Calculations on the Be<sub>Ga</sub>–In<sub>Ga</sub> center in monoclinic gallium oxide (charge 0, spin 1/2, on the Ga site with 4 O at a mean 1.84 Å and the Ga site with 6 O at a mean 2.00 Å, about C1 symmetry, nucleus: Be with 4 O at 1.61 to 1.84 Å, part of the defect, 1.84 Å from the atom with the most spin) with HSE06 yield a ⁹Be hyperfine eigenvalue with the smallest magnitude of 0.53 MHz, a principal hyperfine value of Be-9, middle in magnitude of 3.99 MHz and a largest-magnitude principal ⁹Be hyperfine value of 4.22 MHz.